Computed values

InGaZnO₄ (amorphous), O atom (neighbours Zn at 2.09 Å (which has 3 O), In at 2.10 Å (6 O), In at 2.25 Å (5 O), In at 2.33 Å (6 O); 2.57 Å from the defect) at an O vacancy (charge 0; the missing O was bonded to 1 In, 1 Ga and 2 Zn; nearest metals Zn at 1.5 Å, Ga at 2.0 Å, Zn at 2.3 Å, In at 2.9 Å and Ga at 3.3 Å) by HSE06 ΔSCF on r2SCAN geometries (remark: not checked against measurements; a learned potential made the glass) → O 1s binding energy relative to the average for oxygen in the defect-free film -0.06 eV
(001)-oriented monoclinic HfO₂ on amorphous SiO₂, O atom (bonded to 4 Hf at 2.11 to 2.52 Å; 2.5 Å from the defect's centre; 2.6 Å into the monoclinic HfO2 from the interface) at an O vacancy (charge 0; 1.5 Å into the monoclinic HfO2 from the interface) in a stack by HSE06 ΔSCF (remark: atoms' shifts narrowly missed their lab check; one small model of the interface) → O 1s BE shift vs. the same atom without the defect 0.04 eV
α-quartz SiO2 (P3221), Mg on Si's site next to S on O's site, charge 0, atom: O with 1 Si at 1.68 Å, 1 S at 1.74 Å and 1 Mg at 2.06 Å, 1.3 Å from the defect by r2SCAN ΔSCF (remark: such values missed their lab check) → ΔE_B(O 1s) relative to the perfect crystal 0.73 eV, initial-state component of the oxygen 1s XPS chemical shift, referenced to the defect-free host 1.52 eV, final-state relaxation contribution to the O 1s BE shift from the perfect-lattice value -0.79 eV
orthorhombic Hf0.5Zr0.5O2 between TiN(111) electrodes with 5.6 more O per nm², O atom (bonded to 1 Ti at 1.92 Å and 2 Zr at 2.01 to 2.07 Å; 1.9 Å into the orthorhombic Hf0.5Zr0.5O2 from the electrode's outer plane that the polarization points away from) in a stack by LAK ΔSCF on r2SCAN geometries (remark: atoms' shifts narrowly missed their lab check; one small model of the interface; the oxide has a head-to-head domain wall; the shift's zero is unsure by a few tenths of an eV) → O 1s core-level shift (CLS) from the BE averaged over sites in orthorhombic Hf₀.₅Zr₀.₅O₂ between 3 and 5.5 Å from the metal -1.47 eV
amorphous indium gallium zinc oxide with an atomic ratio of In:Ga:Zn = 1:1:4, O atom (of a hydroxyl; neighbours Zn at 2.01 Å (which has 4 O), Zn at 2.02 Å (4 O), Zn at 2.17 Å (4 O); H at 0.974 Å; 0.97 Å from the defect) at an O vacancy holding two H (charge +2; as one H on metal and a hydroxyl; the missing O was bonded to 1 Ga and 2 Zn; nearest metals Ga at 1.8 Å, Zn at 1.9 Å, Zn at 2.9 Å, Ga at 3.3 Å and Zn at 3.4 Å) by LAK ΔSCF on r2SCAN geometries (remark: a learned potential made the glass; without the cell's charged background, about 0.2 eV higher per unit of positive charge) → O 1s binding energy relative to the average for oxygen in the defect-free film 1.88 eV
amorphous indium gallium zinc oxide with an atomic ratio of In:Ga:Zn = 1:1:2, O atom (neighbours Ga at 1.81 Å (which has 4 O), Zn at 2.04 Å (4 O), In at 2.13 Å (5 O)), pristine, quenched model 2 by HSE06 ΔSCF on r2SCAN geometries (remark: not checked against measurements; a learned potential made the glass) → O 1s binding energy relative to the average for oxygen in the defect-free film -0.45 eV
amorphous Al2O3 on monolayer WSe2, O atom (bonded to 2 Al at 1.69 to 1.72 Å with an angle of 117°; 1.7 Å into the amorphous Al2O3 from the interface) in a stack by r2SCAN ΔSCF on HSE06+D3(BJ) geometries (remark: atoms' shifts narrowly missed their lab check; one small model of the interface) → ΔE_B(O 1s) referenced to the average line position inside the a-Al₂O₃ layer -1.79 eV
Ga-Zn-O in the amorphous phase (Ga:Zn at. ratio 1:1), O atom (neighbours Zn at 1.96 Å (which has 4 O), Zn at 1.98 Å (4 O), Zn at 2.02 Å (4 O), Zn at 2.09 Å (5 O)), pristine, quenched model 2 by r2SCAN ΔSCF (remark: not checked against measurements; a learned potential made the glass) → O 1s binding energy relative to the average for oxygen in the defect-free film -0.54 eV
pristine monoclinic ZrO₂(-111), O atom (bonded to C, and to Zr of the surface; O-C 1.17 Å, O-surface Zr 2.44 Å; one of 2 alike) of intact adsorbed Mo(CO)6, coverage 0.75 × 10¹⁴ cm⁻² by PBEsol ΔSCF on r2SCAN+rVV10 geometries (remark: not checked against measurements) → core-level O 1s binding-energy shift (relative to O bonded to C in gaseous hexacarbonylmolybdenum) -1.82 eV
amorphous indium gallium zinc oxide with an atomic ratio of In:Ga:Zn = 3:1:2, O atom (neighbours Ga at 1.87 Å (which has 4 O), In at 2.17 Å (5 O), In at 2.17 Å (5 O); 2.91 Å from the defect) at an O vacancy (charge +2; the missing O was bonded to 1 In, 1 Ga and 2 Zn; nearest metals Zn at 2.3 Å, In at 2.7 Å, Zn at 2.7 Å, Ga at 2.9 Å and Ga at 3.3 Å) by HSE06 ΔSCF on r2SCAN geometries (remark: not checked against measurements; a learned potential made the glass; without the cell's charged background, about 0.2 eV higher per unit of positive charge) → O 1s binding energy relative to the average for oxygen in the defect-free film 0.26 eV
bare NiSi(010), in the setting Pnma, whose b is the shortest axis, O atom (bonded to Ru, and to Si of the surface; one of 3 alike) of intact adsorbed RuO4, coverage 0.89 per nm² by r2SCAN ΔSCF on r2SCAN+rVV10 geometries (remark: not checked against measurements; the thin slab distorts; the surface is metastable, as it has a lower form; partly dissociated, with a bond stretched by over 18%; at best metastable, as a reacted form is lower) → O 1s binding energy plus the adsorbate-free surface's work function minus the 1s binding energy of O bonded to Ru in gaseous RuO₄ -5.40 eV, ΔBE_initial(O 1s) vs. O bonded to Ru in RuO₄(g), with Φ of the adsorbate-free surface added -2.88 eV, O 1s core-level shift minus its initial-state part, both relative to O bonded to Ru in gas-phase RuO₄ and with the adsorbate-free surface work function added -2.52 eV
monoclinic HfO2(010) between W(110) electrodes, O atom (bonded to 3 Hf at 2.04 to 2.12 Å; 4.3 Å into the monoclinic HfO2(010) from the electrode's outer plane) in a stack by LAK ΔSCF on r2SCAN geometries (remark: atoms' shifts narrowly missed their lab check; one small model of the interface; the shift's zero is unsure by a few tenths of an eV) → core-level shift (CLS) of O 1s from its mean binding energy in (010)-oriented monoclinic HfO₂ between 3 and 5.5 Å from the metal -0.30 eV
clean c-TaN(100) with a distorted structure, O atom (in OH; bonded to H, and to Ta of the surface) of reacted acetylacetone (enol) (split into C5H7O (on Ta) and OH (on Ta)), coverage 0.65 × 10¹⁴ cm⁻² by PBEsol ΔSCF on r2SCAN+rVV10 geometries (remark: not checked against measurements; the thin slab distorts; the surface is metastable, as it has a lower form; the slab is probably too thin, so it may be 0.4 eV off; other products may be lower) → core-level O 1s binding-energy shift (relative to O bonded to H and C in gaseous Hacac, after adding the adsorbate-free surface's work function) -4.04 eV